Computed values

With r2SCAN+rVV10, we obtain for the reaction SiH3* → SiH3(g) (desorption of a radical) at a surface C atom on otherwise H-saturated diamond(001)-2×1 slab (H* on an C next to the site, 1.01 nm² cell) a length of the C-Si bond before it breaks of 1.91 Å.